Calculated properties

formula & space group & functional & energy of mixing from Mg3HgTe4 and Mg3HgSe4 in the P-43m structure [meV/atom] \\
\hline
Mg$_3$HgTe$_2$Se$_2$ & Cmm2 & PBEsol+D3 & 12.84 \\